| Crystal | System | Method | Remark | Initial-state chemical shift of the O 1s binding energy from its mean in the defect-free film [eV] | Initial-state contribution to the O 1s binding energy shift, referenced to the same atom with no defect present [eV] |
|---|---|---|---|---|---|
| amorphous InGaZnO4 of low density (5.24 g/cm³) | O atom (bonded to 2 In, 1 Ga and 1 Zn; 2.59 Å from the defect) at an O vacancy holding two H (charge +2; as one H on metal and a hydroxyl; the missing O was bonded to 2 In and 2 Zn; nearest metals In at 2.0 Å, In at 2.2 Å, Zn at 2.2 Å, Zn at 2.3 Å and Ga at 3.4 Å) | r2SCAN | not checked against measurements; a learned potential made the glass; without the cell's charged background, about 0.2 eV higher per unit of positive charge; with the core hole its sign may differ | 0.27 | 0.40 |